Calculated properties

Compound & Space group & System & Functional & Remark & Result \\
\hline
titanium molybdenum cobalt silicide (Ti$_3$MoCo$_2$Si$_3$) & Amm2, orthorhombic & - & SevenNet-l3i5 (machine-learned potential) & - & volume 13.7 Å³ per atom \\
strontium iridium nickel oxide (Sr$_2$IrNiO$_6$) & I4/m, tetragonal & (100)-oriented surface, film thickness 8.2 Å & HSE06 & doubtful & electron affinity 4.49 eV \\